Relaxed structures from a DFT study of atomic I adsorbed on Ru(0001) precovered with 9.8 O per nm²

They can include metastable forms and reference structures, such as a clean host or a free molecule. Learned potentials proposed many of the starting structures, and made any amorphous part.

A slab (IO10Ru64), relaxed in rev-vdW-DF2 with the first 32 atoms held:
75
Lattice="10.8425 0 0 -5.4212 9.3898 0 0 0 22.5" pbc="T T F"
Ru 0 1.565 6
Ru 2.711 1.565 6
Ru 5.421 1.565 6
Ru 8.132 1.565 6
Ru -1.355 3.912 6
Ru 1.355 3.912 6
Ru 4.066 3.912 6
Ru 6.777 3.912 6
Ru -2.711 6.26 6
Ru 0 6.26 6
Ru 2.711 6.26 6
Ru 5.421 6.26 6
Ru -4.066 8.607 6
Ru -1.355 8.607 6
Ru 1.355 8.607 6
Ru 4.066 8.607 6
Ru 1.355 0.783 8.138
Ru 4.066 0.783 8.138
Ru 6.777 0.783 8.138
Ru 9.487 0.783 8.138
Ru 0 3.13 8.138
Ru 2.711 3.13 8.138
Ru 5.421 3.13 8.138
Ru 8.132 3.13 8.138
Ru -1.355 5.477 8.138
Ru 1.355 5.477 8.138
Ru 4.066 5.477 8.138
Ru 6.777 5.477 8.138
Ru -2.711 7.825 8.138
Ru 0 7.825 8.138
Ru 2.711 7.825 8.138
Ru 5.421 7.825 8.138
Ru 0.002 6.266 10.235
Ru 5.414 6.269 10.236
Ru -4.071 8.605 10.238
Ru -1.353 8.607 10.238
Ru 0 1.581 10.259
Ru 2.705 1.57 10.325
Ru 5.414 1.577 10.255
Ru 8.125 1.573 10.312
Ru -1.342 3.9 10.261
Ru 1.341 3.909 10.262
Ru 4.076 3.909 10.26
Ru 6.761 3.901 10.263
Ru 2.705 6.24 10.29
Ru -2.717 6.263 10.339
Ru 1.337 8.612 10.281
Ru 4.082 8.61 10.277
Ru 2.712 7.832 12.314
Ru 6.821 0.738 12.443
Ru 9.435 0.737 12.437
Ru 1.364 0.777 12.408
Ru 4.052 0.778 12.406
Ru 2.71 3.124 12.416
Ru 8.132 3.155 12.405
Ru -1.365 5.489 12.431
Ru 1.369 5.512 12.422
Ru 4.048 5.514 12.421
Ru 6.781 5.491 12.436
Ru -2.712 7.822 12.395
Ru 0.003 7.785 12.393
Ru 5.412 7.782 12.393
Ru 0.001 3.115 12.471
Ru 5.416 3.112 12.47
O -0.017 1.501 13.635
O 5.433 1.501 13.639
O -4.073 8.591 13.637
O -1.353 8.593 13.638
O -1.393 3.916 13.669
O 1.4 3.923 13.658
O 4.021 3.926 13.658
O 6.813 3.914 13.667
O 0.032 6.29 13.687
O 5.385 6.29 13.692
I 2.713 9.13 14.661

A slab (IO10Ru64), relaxed in rev-vdW-DF2 with the first 32 atoms held:
75
Lattice="10.8425 0 0 -5.4212 9.3898 0 0 0 22.5" pbc="T T F"
Ru 0 1.565 6
Ru 2.711 1.565 6
Ru 5.421 1.565 6
Ru 8.132 1.565 6
Ru -1.355 3.912 6
Ru 1.355 3.912 6
Ru 4.066 3.912 6
Ru 6.777 3.912 6
Ru -2.711 6.26 6
Ru 0 6.26 6
Ru 2.711 6.26 6
Ru 5.421 6.26 6
Ru -4.066 8.607 6
Ru -1.355 8.607 6
Ru 1.355 8.607 6
Ru 4.066 8.607 6
Ru 1.355 0.783 8.138
Ru 4.066 0.783 8.138
Ru 6.777 0.783 8.138
Ru 9.487 0.783 8.138
Ru 0 3.13 8.138
Ru 2.711 3.13 8.138
Ru 5.421 3.13 8.138
Ru 8.132 3.13 8.138
Ru -1.355 5.477 8.138
Ru 1.355 5.477 8.138
Ru 4.066 5.477 8.138
Ru 6.777 5.477 8.138
Ru -2.711 7.825 8.138
Ru 0 7.825 8.138
Ru 2.711 7.825 8.138
Ru 5.421 7.825 8.138
Ru 2.724 1.574 10.241
Ru 5.421 6.239 10.247
Ru 2.724 6.25 10.25
Ru -0.002 1.541 10.261
Ru 5.421 1.543 10.287
Ru 8.114 1.57 10.253
Ru -1.381 3.918 10.274
Ru 1.364 3.922 10.258
Ru 4.063 3.932 10.296
Ru 6.781 3.93 10.254
Ru -2.734 6.255 10.264
Ru 0.004 6.264 10.316
Ru -4.061 8.614 10.284
Ru -1.369 8.627 10.262
Ru 1.356 8.627 10.263
Ru 4.058 8.61 10.292
Ru 2.702 3.12 12.333
Ru -0.009 3.165 12.285
Ru 1.264 0.75 12.434
Ru 9.577 0.747 12.436
Ru 5.402 3.149 12.419
Ru 8.15 3.115 12.398
Ru -1.299 5.439 12.424
Ru 1.326 5.412 12.417
Ru 4.067 5.459 12.407
Ru -2.685 7.831 12.398
Ru -0.002 7.841 12.429
Ru 2.675 7.824 12.4
Ru 5.422 7.93 12.43
Ru 4.021 0.79 12.491
Ru 6.815 0.762 12.506
Ru 6.753 5.48 12.456
O 2.694 6.216 13.606
O -2.669 6.263 13.603
O 5.381 6.336 13.642
O 5.387 1.623 13.666
O 8.266 1.578 13.666
O 2.594 1.664 13.653
O 6.789 3.898 13.653
O 1.372 8.544 13.707
O -1.387 8.571 13.69
O 0.001 0.009 13.829
I 0.014 4.434 14.646

A slab (IO10Ru64), relaxed in rev-vdW-DF2 with the first 32 atoms held:
75
Lattice="10.8425 0 0 -5.4212 9.3898 0 0 0 22.5" pbc="T T F"
Ru 0 1.565 6
Ru 2.711 1.565 6
Ru 5.421 1.565 6
Ru 8.132 1.565 6
Ru -1.355 3.912 6
Ru 1.355 3.912 6
Ru 4.066 3.912 6
Ru 6.777 3.912 6
Ru -2.711 6.26 6
Ru 0 6.26 6
Ru 2.711 6.26 6
Ru 5.421 6.26 6
Ru -4.066 8.607 6
Ru -1.355 8.607 6
Ru 1.355 8.607 6
Ru 4.066 8.607 6
Ru 1.355 0.783 8.138
Ru 4.066 0.783 8.138
Ru 6.777 0.783 8.138
Ru 9.487 0.783 8.138
Ru 0 3.13 8.138
Ru 2.711 3.13 8.138
Ru 5.421 3.13 8.138
Ru 8.132 3.13 8.138
Ru -1.355 5.477 8.138
Ru 1.355 5.477 8.138
Ru 4.066 5.477 8.138
Ru 6.777 5.477 8.138
Ru -2.711 7.825 8.138
Ru 0 7.825 8.138
Ru 2.711 7.825 8.138
Ru 5.421 7.825 8.138
Ru 1.351 3.912 10.231
Ru 4.062 3.916 10.232
Ru -2.716 6.241 10.241
Ru -0.011 6.267 10.238
Ru 5.427 6.263 10.236
Ru -0.017 1.565 10.258
Ru 2.707 1.576 10.315
Ru 5.431 1.567 10.259
Ru 8.13 1.556 10.277
Ru -1.351 3.922 10.295
Ru 6.764 3.925 10.297
Ru 2.707 6.266 10.336
Ru -4.071 8.607 10.309
Ru -1.355 8.603 10.305
Ru 1.349 8.621 10.252
Ru 4.064 8.624 10.253
Ru 1.409 0.759 12.442
Ru 4.01 0.757 12.434
Ru 0.009 3.16 12.392
Ru 2.708 3.18 12.404
Ru 5.407 3.16 12.393
Ru 8.13 3.193 12.371
Ru -1.371 5.443 12.409
Ru 6.786 5.446 12.409
Ru 1.348 5.485 12.404
Ru 4.071 5.486 12.401
Ru 0.035 7.831 12.399
Ru 2.709 7.815 12.432
Ru 5.384 7.827 12.4
Ru -2.712 7.869 12.438
Ru 6.769 0.791 12.468
Ru 9.492 0.794 12.469
O 0.049 1.601 13.615
O 5.37 1.6 13.613
O -2.712 6.237 13.624
O -0.019 6.259 13.64
O 5.436 6.258 13.645
O 8.131 1.733 13.652
O 1.351 3.936 13.667
O 4.065 3.935 13.667
O 1.344 8.575 13.691
O 4.076 8.575 13.689
I -2.708 9.358 14.709

A slab (IO10Ru64), relaxed in rev-vdW-DF2 with the first 32 atoms held:
75
Lattice="10.8425 0 0 -5.4212 9.3898 0 0 0 22.5" pbc="T T F"
Ru 0 1.565 6
Ru 2.711 1.565 6
Ru 5.421 1.565 6
Ru 8.132 1.565 6
Ru -1.355 3.912 6
Ru 1.355 3.912 6
Ru 4.066 3.912 6
Ru 6.777 3.912 6
Ru -2.711 6.26 6
Ru 0 6.26 6
Ru 2.711 6.26 6
Ru 5.421 6.26 6
Ru -4.066 8.607 6
Ru -1.355 8.607 6
Ru 1.355 8.607 6
Ru 4.066 8.607 6
Ru 1.355 0.783 8.138
Ru 4.066 0.783 8.138
Ru 6.777 0.783 8.138
Ru 9.487 0.783 8.138
Ru 0 3.13 8.138
Ru 2.711 3.13 8.138
Ru 5.421 3.13 8.138
Ru 8.132 3.13 8.138
Ru -1.355 5.477 8.138
Ru 1.355 5.477 8.138
Ru 4.066 5.477 8.138
Ru 6.777 5.477 8.138
Ru -2.711 7.825 8.138
Ru 0 7.825 8.138
Ru 2.711 7.825 8.138
Ru 5.421 7.825 8.138
Ru -0.002 1.554 10.282
Ru 2.708 1.566 10.261
Ru 5.42 1.565 10.311
Ru 8.129 1.567 10.262
Ru -1.366 3.909 10.261
Ru 1.366 3.907 10.257
Ru 4.063 3.915 10.261
Ru 6.777 3.913 10.263
Ru -2.724 6.268 10.283
Ru -0.003 6.271 10.261
Ru 2.719 6.267 10.282
Ru 5.417 6.275 10.255
Ru -4.081 8.603 10.255
Ru -1.356 8.608 10.263
Ru 1.352 8.609 10.262
Ru 4.075 8.602 10.253
Ru 0.001 3.143 12.316
Ru -1.343 5.47 12.32
Ru 1.344 5.471 12.316
Ru 1.334 0.822 12.415
Ru 9.509 0.815 12.413
Ru 2.666 3.154 12.404
Ru 8.176 3.155 12.4
Ru 4.021 5.478 12.414
Ru 6.82 5.477 12.412
Ru -2.688 7.788 12.412
Ru 0.001 7.774 12.4
Ru 2.692 7.789 12.413
Ru 4.068 0.783 12.534
Ru 6.775 0.783 12.531
Ru 5.423 3.127 12.532
Ru 5.416 7.827 12.457
O 5.424 6.234 13.636
O -4.042 8.618 13.634
O 4.047 8.618 13.646
O 2.594 1.642 13.685
O 8.252 1.641 13.679
O 3.941 3.974 13.682
O 6.906 3.976 13.682
O -1.346 8.463 13.682
O 1.35 8.465 13.681
O 5.422 1.565 13.759
I 0.004 4.692 14.58

A slab (IO10Ru64), relaxed in rev-vdW-DF2 with the first 32 atoms held:
75
Lattice="10.8425 0 0 -5.4212 9.3898 0 0 0 22.5" pbc="T T F"
Ru 0 1.565 6
Ru 2.711 1.565 6
Ru 5.421 1.565 6
Ru 8.132 1.565 6
Ru -1.355 3.912 6
Ru 1.355 3.912 6
Ru 4.066 3.912 6
Ru 6.777 3.912 6
Ru -2.711 6.26 6
Ru 0 6.26 6
Ru 2.711 6.26 6
Ru 5.421 6.26 6
Ru -4.066 8.607 6
Ru -1.355 8.607 6
Ru 1.355 8.607 6
Ru 4.066 8.607 6
Ru 1.355 0.783 8.138
Ru 4.066 0.783 8.138
Ru 6.777 0.783 8.138
Ru 9.487 0.783 8.138
Ru 0 3.13 8.138
Ru 2.711 3.13 8.138
Ru 5.421 3.13 8.138
Ru 8.132 3.13 8.138
Ru -1.355 5.477 8.138
Ru 1.355 5.477 8.138
Ru 4.066 5.477 8.138
Ru 6.777 5.477 8.138
Ru -2.711 7.825 8.138
Ru 0 7.825 8.138
Ru 2.711 7.825 8.138
Ru 5.421 7.825 8.138
Ru 6.779 3.906 10.245
Ru -2.704 6.26 10.245
Ru 2.703 6.274 10.238
Ru 4.05 8.607 10.238
Ru -0.003 1.57 10.275
Ru 2.705 1.568 10.271
Ru 5.406 1.58 10.286
Ru 8.145 1.575 10.286
Ru -1.349 3.909 10.258
Ru 1.349 3.912 10.275
Ru 4.062 3.904 10.264
Ru -0.002 6.243 10.286
Ru 5.419 6.261 10.342
Ru -4.06 8.614 10.264
Ru -1.376 8.613 10.286
Ru 1.372 8.598 10.252
Ru 6.772 0.763 12.317
Ru 0.015 7.839 12.317
Ru 4.132 0.744 12.447
Ru 9.449 0.782 12.419
Ru 5.454 3.135 12.401
Ru 8.117 3.097 12.428
Ru -1.334 5.507 12.428
Ru 1.337 5.511 12.419
Ru 4.083 5.491 12.422
Ru 6.767 5.483 12.445
Ru -2.699 7.794 12.401
Ru 2.699 7.831 12.39
Ru 5.418 7.803 12.422
Ru 1.37 0.766 12.482
Ru -0.021 3.142 12.477
Ru 2.732 3.126 12.482
O 2.796 1.516 13.662
O -0.061 1.552 13.67
O -1.386 3.93 13.661
O 4.139 3.923 13.66
O 6.774 3.86 13.676
O 1.336 3.972 13.67
O -2.667 6.287 13.676
O 2.682 6.309 13.653
O -4.038 8.539 13.66
O 4.009 8.607 13.654
I 0.199 9.275 14.616
